According to DFT-r2SCAN, technetium sesquioxide [R-3c] has an E_f of -1.34 eV per atom.

At the SCAN level, the barium strontium calcium silicide BaSrCa2Si2 [Pmn21] shows an E_f of -0.50 eV per atom.

At the r2SCAN+rVV10 level, Cu3Cd2Zn intermetallic [R-3m] shows an E_f of -0.06 eV per atom.

According to r2SCAN+rVV10, the tin telluride Sn5Te4 [I4/m] has an E_f of -0.07 eV per atom.

At the r2SCAN+U level, the nickel gallium oxide Ni2Ga2O5 [I212121] shows an E_f of -1.77 eV per atom.

According to DFT-r2SCAN, Au3F4IrO [P-1] has an E_f of -0.96 eV per atom.

At the r2SCAN+rVV10 level, SiTe3 [P21/c] shows an E_f of -0.02 eV per atom.

According to DFT-r2SCAN, FeIr2Na3O9Sc2 [P-6m2] has an E_f of -2.07 eV per atom.